Calculated properties

- Ga$_5$Al$_3$As$_8$ in P-4m2, point defect Si$_\text{As}$ (next to 1 Al and 3 Ga), 1-in-32 replacement: r²SCAN (remark: doubtful) substitutional energy 1.87 eV
- ZrSnTeS3, P substituting for S (site 1 of 3) in a sheet, 1 in 18: AM05 (remark: doubtful: it includes the strain energy of another functional's geometry) substitutional energy 2.15 eV
- sudovikovite (platinum diselenide), point defect Li$_\text{Pt}$, 1-in-9 replacement: PET-OMat-S (machine-learned potential) (remark: doubtful: it includes the strain energy of another functional's geometry) substitutional energy 0.67 eV
- RhNiAuIn in F-43m, Ga substituting for Au, 1 in 8: MACE-MPA-0 (machine-learned potential) substitutional energy -1.54 eV